Simulation summary

According to r2SCAN+rVV10, the clean GaAs(110) surface with an adsorbed Sn_5 cluster (lowest heaped or upright form) has a shortest intracluster Sn–Sn distance of 2.89 Å, a d_min to surface Ga of 2.62 Å, a Σq_Bader over the cluster atoms of 1.15 e, a net spin magnetization of the cluster by Hirshfeld partitioning of 0.0 Bohr magnetons and a cluster adhesion energy referenced to the unrelaxed gas-phase cluster in its supported shape (positive means bound) of 6.51 eV.
According to r2SCAN+rVV10, the clean TaC(100) surface with an adsorbed Sn_4 cluster (lowest flat-lying form) has a shortest intracluster Sn–Sn distance of 3.24 Å, a d_min to surface C of 2.27 Å, a Σq_Bader over the cluster atoms of 0.65 e, a net spin magnetization of the cluster by Hirshfeld partitioning of 0.0 Bohr magnetons and a cluster adhesion energy referenced to the unrelaxed gas-phase cluster in its supported shape (positive means bound) of 8.28 eV.
At the GGA-PBEsol level, the clean RuAl(110) surface with an adsorbed Sn_3 cluster (lowest flat-lying form) shows a shortest intracluster Sn–Sn distance of 3.15 Å, a d_min to surface Ru of 2.59 Å, a Σq_Bader over the cluster atoms of 0.79 e, a net spin magnetization of the cluster by Hirshfeld partitioning of 0.0 Bohr magnetons and a cluster adhesion energy referenced to the unrelaxed gas-phase cluster in its supported shape (positive means bound) of 9.59 eV.
According to r2SCAN+rVV10, a 2-atom Sn cluster on monolayer 1T-SnS2 (lowest flat-lying form) has a shortest intracluster Sn–Sn distance of 3.21 Å, a d_min to surface S of 2.51 Å, a Σq_Bader over the cluster atoms of 1.39 e, a net spin magnetization of the cluster by Hirshfeld partitioning of 0.0 Bohr magnetons and a cluster adhesion energy referenced to the unrelaxed gas-phase cluster in its supported shape (positive means bound) of 2.76 eV.